- zircon-type HfSiO4, Y(Hf), with the pure elements as reservoirs: DFT-HSE06 (remark: a lower state may be missing; a hybrid suits this metal reservoir poorly; not checked against measurements) formation energy for EF in the middle of the band gap 0.26 eV, favored charge state for the Fermi level at the gap center -1 e, E_form at the VBM (q = +1) 3.12 eV, E_form at the VBM (q = -1) 3.87 eV
- 2H-WS2 (P63/mmc, No. 194), Ti(W), with the pure elements as reservoirs: r²SCAN+rVV10 with HSE06 band edges (remark: not checked against measurements) formation energy for EF in the middle of the band gap -1.31 eV, favored charge state for the Fermi level at the gap center -1 e